CoAl in Pm3̄m, (110) biaxial tension, equal in-plane strains, zero out-of-plane normal stress by DFT (r2SCAN) (remark: run without spin, though a magnetic state lies lower at the highest stress) → stiffness of the softest long-wavelength acoustic mode at 12% biaxial strain 4.2 GPa